Simulation summary

Within SevenNet-0 (machine-learned potential), intermetallic TaGa2Al3 (space group P-4m2) is found to have an elastic constant C44 of 0.41 GPa and a Poisson's ratio (Hill average) of 0.456.
In5P2As2Sb (space group I-4m2) was studied in DFT (PBEsol), where its elastic constant C44 equals 34.43 GPa, its Poisson's ratio (Hill average) equals 0.298, its Vickers hardness (empirical estimate) equals 3.965 GPa, its longitudinal speed of sound in a polycrystal equals 4.136 km/s, its transverse speed of sound in a polycrystal equals 2.219 km/s and its elastic Debye temperature equals 242.2 K.
intermetallic NbTiMo4 (space group P3m1) was studied in DFT (PBEsol), where its elastic constant C44 equals 105.5 GPa, its Drude plasma energy (mean over directions) equals 6.364 eV, its Drude plasma energy (in the basal plane) equals 6.531 eV, its Drude plasma energy (along c) equals 6.015 eV, its resistivity times mean free path, ρλ (mean over directions) equals 8.348 10⁻¹⁶ Ω m² and its resistivity times mean free path, ρλ (in the basal plane) equals 7.890 10⁻¹⁶ Ω m².
Zr3NiCu2Al3 (space group P-62m) was studied in MACE-MPA-0 (machine-learned potential), where its elastic constant C44 equals 80.72 GPa, its Poisson's ratio (Hill average) equals 0.296, its longitudinal speed of sound in a polycrystal equals 5.673 km/s, its transverse speed of sound in a polycrystal equals 3.051 km/s and its elastic Debye temperature equals 399.0 K.
Within PET-OMat-S (machine-learned potential), Ag4Br3I (space group I-42m) is found to have an elastic constant C44 of 8.13 GPa, a Poisson's ratio (Hill average) of 0.412, a longitudinal speed of sound in a polycrystal of 2.599 km/s, a transverse speed of sound in a polycrystal of 1.003 km/s and an elastic Debye temperature of 106.0 K.
intermetallic ZrVPb (space group I4/mmm) was studied in PET-MAD-S 1.6 (machine-learned potential), where its elastic constant C44 equals 38.40 GPa and its Poisson's ratio (Hill average) equals 0.328.
Within DFT (PBEsol), calcium strontium antimonide (CaSrSb) (space group I4/mmm) is found to have an elastic constant C44 of 20.90 GPa, a Poisson's ratio (Hill average) of 0.205, a longitudinal speed of sound in a polycrystal of 3.881 km/s, a transverse speed of sound in a polycrystal of 2.363 km/s and an elastic Debye temperature of 241.7 K.
Within PET-MAD-S 1.6 (machine-learned potential), NaLiSe (space group P42/mmc) is found to have an elastic constant C44 of 9.06 GPa, a Poisson's ratio (Hill average) of 0.294, a longitudinal speed of sound in a polycrystal of 4.220 km/s, a transverse speed of sound in a polycrystal of 2.279 km/s and an elastic Debye temperature of 269.3 K.
niobium gallium silicide (Nb4GaSi) (space group I422) was studied in MACE-MPA-0 (machine-learned potential), where its elastic constant C44 equals 115.7 GPa, its Poisson's ratio (Hill average) equals 0.313, its longitudinal speed of sound in a polycrystal equals 6.713 km/s, its transverse speed of sound in a polycrystal equals 3.501 km/s and its elastic Debye temperature equals 455.4 K.
Lu3Sb2S (space group P-3m1) was studied in MACE-MPA-0 (machine-learned potential), where its elastic constant C44 equals 59.24 GPa, its Poisson's ratio (Hill average) equals 0.259, its longitudinal speed of sound in a polycrystal equals 3.761 km/s, its transverse speed of sound in a polycrystal equals 2.145 km/s and its elastic Debye temperature equals 242.2 K.
intermetallic CaLiLuIn (space group F-43m) was studied in HSE06 hybrid DFT, where its elastic constant C44 equals 40.74 GPa, its Poisson's ratio (Hill average) equals 0.200, its longitudinal speed of sound in a polycrystal equals 3.886 km/s, its transverse speed of sound in a polycrystal equals 2.379 km/s and its elastic Debye temperature equals 262.6 K.
RuPd5 (space group P-62m) was studied in DFT (PBEsol), where its elastic constant C44 equals 42.48 GPa, its Poisson's ratio (Hill average) equals 0.372, its longitudinal speed of sound in a polycrystal equals 5.037 km/s, its transverse speed of sound in a polycrystal equals 2.272 km/s and its elastic Debye temperature equals 313.8 K.
scandium silver chromium oxide (ScAgCr2O8) (space group I-4m2) was studied in PET-OMat-S (machine-learned potential), where its elastic constant C44 equals 21.88 GPa, its Poisson's ratio (Hill average) equals 0.372, its longitudinal speed of sound in a polycrystal equals 5.646 km/s, its transverse speed of sound in a polycrystal equals 2.552 km/s and its elastic Debye temperature equals 366.4 K.
Within Stillinger-Weber (force field), HgZn3S2Te2 (space group R3m) is found to have an elastic constant C44 of 21.31 GPa, a Poisson's ratio (Hill average) of 0.359, a longitudinal speed of sound in a polycrystal of 4.553 km/s, a transverse speed of sound in a polycrystal of 2.136 km/s and an elastic Debye temperature of 245.0 K.
lithium titanium chloride (Li2TiCl6) (space group R-3) was studied in SevenNet-l3i5+D3(BJ) (machine-learned potential), where its elastic constant C44 equals 7.41 GPa and its Poisson's ratio (Hill average) equals 0.250.
Within PET-MAD-S 1.6 (machine-learned potential), intermetallic MgAgCu (space group P4/nmm) is found to have an elastic constant C44 of 58.44 GPa, a Poisson's ratio (Hill average) of 0.323, a longitudinal speed of sound in a polycrystal of 4.050 km/s, a transverse speed of sound in a polycrystal of 2.070 km/s and an elastic Debye temperature of 275.0 K.
Within PET-OMat-S+D3(BJ) (machine-learned potential), Sn2PtS3Se3 (space group P3m1) is found to have an elastic constant C44 of 14.70 GPa and a Poisson's ratio (Hill average) of 0.268.
Within DFT (PBEsol), intermetallic MgHfCuZn (space group F-43m) is found to have an elastic constant C44 of 77.76 GPa, a Drude plasma energy (mean over directions) of 5.394 eV, a resistivity times mean free path, ρλ (mean over directions) of 11.44 10⁻¹⁶ Ω m², a Poisson's ratio (Hill average) of 0.279, a longitudinal speed of sound in a polycrystal of 4.569 km/s and a transverse speed of sound in a polycrystal of 2.531 km/s.
Within PET-OMAD-S (machine-learned potential), Ca4AsTe2Cl (space group I4/mmm) is found to have an elastic constant C44 of 16.82 GPa, a Poisson's ratio (Hill average) of 0.246, a longitudinal speed of sound in a polycrystal of 4.229 km/s, a transverse speed of sound in a polycrystal of 2.454 km/s and an elastic Debye temperature of 264.8 K.
Within PET-OMat-S (machine-learned potential), titanium platinum nitride (Ti2PtN) (space group R-3m) is found to have an elastic constant C44 of 89.85 GPa, a Poisson's ratio (Hill average) of 0.287, a longitudinal speed of sound in a polycrystal of 5.819 km/s, a transverse speed of sound in a polycrystal of 3.182 km/s and an elastic Debye temperature of 451.3 K.
Within PET-MAD-S 1.6 (machine-learned potential), Ca2RuZn3 (space group R-3m) is found to have an elastic constant C44 of 42.42 GPa, a Poisson's ratio (Hill average) of 0.332, a longitudinal speed of sound in a polycrystal of 4.421 km/s, a transverse speed of sound in a polycrystal of 2.219 km/s and an elastic Debye temperature of 280.5 K.
Within MACE-MPA-0 (machine-learned potential), copper tin telluride (CuSnTe2) (space group R-3m) is found to have an elastic constant C44 of 13.64 GPa, a Poisson's ratio (Hill average) of 0.423, a longitudinal speed of sound in a polycrystal of 2.872 km/s, a transverse speed of sound in a polycrystal of 1.047 km/s and an elastic Debye temperature of 119.6 K.
Sn3GeSi10 (space group R3m) was studied in MACE-MPA-0 (machine-learned potential), where its elastic constant C44 equals 29.11 GPa, its Poisson's ratio (Hill average) equals 0.307, its Vickers hardness (empirical estimate) equals 4.962 GPa, its longitudinal speed of sound in a polycrystal equals 5.757 km/s, its transverse speed of sound in a polycrystal equals 3.037 km/s and its elastic Debye temperature equals 352.3 K.
Na3Sr3P2Sb (space group P-62m) was studied in PET-OMat-S (machine-learned potential), where its elastic constant C44 equals 27.18 GPa, its Poisson's ratio (Hill average) equals 0.197, its longitudinal speed of sound in a polycrystal equals 4.457 km/s, its transverse speed of sound in a polycrystal equals 2.739 km/s and its elastic Debye temperature equals 297.4 K.
Within rigid-ion Morse (force field), Sr2SiO4 (space group I4/mmm) is found to have an elastic constant C44 of 51.53 GPa, a Poisson's ratio (Hill average) of 0.320, a longitudinal speed of sound in a polycrystal of 6.346 km/s, a transverse speed of sound in a polycrystal of 3.267 km/s and an elastic Debye temperature of 469.5 K.
In5C3N (space group P6_3mc) was studied in PET-MAD-S 1.6 (machine-learned potential), where its elastic constant C44 equals 52.39 GPa, its Poisson's ratio (Hill average) equals 0.276, its longitudinal speed of sound in a polycrystal equals 5.100 km/s, its transverse speed of sound in a polycrystal equals 2.838 km/s and its elastic Debye temperature equals 368.1 K.
Within EAM (force field), intermetallic Ti2TaMo3 (space group P3m1) is found to have an elastic constant C44 of 62.39 GPa, a Poisson's ratio (Hill average) of 0.310, a longitudinal speed of sound in a polycrystal of 5.443 km/s, a transverse speed of sound in a polycrystal of 2.858 km/s and an elastic Debye temperature of 372.4 K.
cadmium mercury zinc telluride (CdHgZn2Te4) (space group P-42m) was studied in PBE0, where its elastic constant C44 equals 26.11 GPa, its highest zone-centre vibration of the computed cell equals 168.1 cm⁻¹, its Poisson's ratio (Hill average) equals 0.311, its longitudinal speed of sound in a polycrystal equals 3.358 km/s, its transverse speed of sound in a polycrystal equals 1.759 km/s and its elastic Debye temperature equals 184.6 K.
Within PET-OMAD-S (machine-learned potential), Nb3Mo4 (space group R-3m) is found to have an elastic constant C44 of 92.38 GPa, a Poisson's ratio (Hill average) of 0.344, a longitudinal speed of sound in a polycrystal of 5.643 km/s, a transverse speed of sound in a polycrystal of 2.752 km/s and an elastic Debye temperature of 363.9 K.
Within PET-OMat-S (machine-learned potential), hafnium zirconium vanadium nitride (HfZrVN3) (space group P6_3mc) is found to have an elastic constant C44 of 78.82 GPa, a Poisson's ratio (Hill average) of 0.308, a longitudinal speed of sound in a polycrystal of 6.742 km/s, a transverse speed of sound in a polycrystal of 3.551 km/s and an elastic Debye temperature of 534.8 K.
LaTi2Si2C (space group P4/mmm) was studied in PET-OMAD-S (machine-learned potential), where its elastic constant C44 equals 75.69 GPa, its Poisson's ratio (Hill average) equals 0.228, its longitudinal speed of sound in a polycrystal equals 6.719 km/s, its transverse speed of sound in a polycrystal equals 3.987 km/s and its elastic Debye temperature equals 516.3 K.
sodium silver selenide (NaAgSe) (space group P6_3/mmc) was studied in DFT (PBEsol), where its elastic constant C44 equals 11.70 GPa, its Poisson's ratio (Hill average) equals 0.332, its longitudinal speed of sound in a polycrystal equals 3.207 km/s, its transverse speed of sound in a polycrystal equals 1.609 km/s and its elastic Debye temperature equals 192.1 K.